Q: What does HSE06+D3(BJ) give for ZrTiVSe6 in #8?
A: The density of states N(E) averaged over approximately E_F ± 0.2 eV is 0.181 states/eV per atom, the spin polarization around the Fermi energy is 16.32 % and the max. atomic spin moment m_s is 1.693 Bohr magnetons.

Task: estimate the mBEEF result for Nb2PtNi in #11 (remark: doubtful).
Answer: density of states N(E) averaged over approximately E_F ± 0.2 eV 0.895 states/eV per atom

Q: What does LDA give for CrRh3 in #221 ([111] axis strained uniaxially by +1.2%)?
A: The density of states N(E) averaged over approximately E_F ± 0.2 eV is 0.996 states/eV per atom, the average band velocity magnitude at E_F is 4.683 10⁵ m/s, the spin polarization around the Fermi energy is 37.46 % and the max. atomic spin moment m_s is 1.842 Bohr magnetons.

Q: What does LDA give for SnWSe4 in #10?
A: The density of states N(E) averaged over approximately E_F ± 0.2 eV is 0.387 states/eV per atom.

Q: What does HSE06 give for VRu3 in #221?
A: The density of states N(E) averaged over approximately E_F ± 0.2 eV is 0.853 states/eV per atom, the average band velocity magnitude at E_F is 5.868 10⁵ m/s, the shear modulus (VRH average) is 166.8 GPa, the E_Hill is 426.9 GPa, the single-crystal elastic constant C11 is 483.1 GPa and the single-crystal elastic constant C12 is 241.9 GPa.

Task: estimate the PBEsol result for Ta2SnSe4 in #44 (+2.4% biaxial strain parallel to (100)).
Answer: density of states N(E) averaged over approximately E_F ± 0.2 eV 0.385 states/eV per atom, strain energy 8.763 meV atom⁻¹ and mean in-plane stress (negative in compression) 2.470 GPa

Q: What does r2SCAN give for Hf5Pd2 in I4/mmm?
A: The density of states N(E) averaged over approximately E_F ± 0.2 eV is 1.094 states/eV per atom.

Task: estimate the vdW-DF-C09 result for TaV2 in Cmmm (+1.6% uniaxial strain along [100]).
Answer: density of states N(E) averaged over approximately E_F ± 0.2 eV 1.622 states/eV per atom

Q: What does PBEsol give for CaSn2Bi2 in #166 (-2% biaxial strain parallel to (10-10))?
A: The density of states N(E) averaged over approximately E_F ± 0.2 eV is 0.093 states/eV per atom, the strain energy is 5.016 meV atom⁻¹ and the mean in-plane stress (negative in compression) is -1.326 GPa.

Q: What does r2SCAN-L give for Ge3S4Te2 in #156 (-0.5% biaxial strain parallel to (0001))?
A: The density of states N(E) averaged over approximately E_F ± 0.2 eV is 0.475 states/eV per atom.

Q: What does vdW-DF-cx give for L12 HfPt3 in Pm-3m?
A: The density of states N(E) averaged over approximately E_F ± 0.2 eV is 0.074 states/eV per atom, the shear modulus (VRH average) is 121.3 GPa, the E_Hill is 313.8 GPa, the single-crystal elastic constant C11 is 378.8 GPa, the single-crystal elastic constant C12 is 190.1 GPa and the single-crystal elastic constant C44 is 143.5 GPa.

Task: estimate the r2SCAN result for In2NbBr6 in #12.
Answer: density of states N(E) averaged over approximately E_F ± 0.2 eV 1.045 states/eV per atom

Task: estimate the PBEsol result for EuCa6 in #148.
Answer: density of states N(E) averaged over approximately E_F ± 0.2 eV 1.387 states/eV per atom, spin polarization around the Fermi energy 9.68 % and max. atomic spin moment m_s 7.122 Bohr magnetons

Task: estimate the r2SCAN result for Ta4InSnC2 in #187.
Answer: density of states N(E) averaged over approximately E_F ± 0.2 eV 0.418 states/eV per atom, shear modulus (VRH average) 91.92 GPa, E_Hill 236.2 GPa, single-crystal elastic constant C11 289.2 GPa, single-crystal elastic constant C12 104.4 GPa and single-crystal elastic constant C13 143.4 GPa

Task: estimate the PBEsol+SOC result for elemental iron in #225 (+1.5% uniaxial deformation along [111], cell otherwise fixed).
Answer: density of states N(E) averaged over approximately E_F ± 0.2 eV 1.670 states/eV per atom and maximum on-site orbital magnetic moment (absolute value) 0.011 Bohr magnetons

Q: What does GW (G0W0 from PBEsol) give for rock-salt TaC in Fm-3m (-3.6% biaxial strain in the (111) plane)?
A: The density of states N(E) averaged over approximately E_F ± 0.2 eV is 0.279 states/eV per atom and the average band velocity magnitude at E_F is 10.49 10⁵ m/s.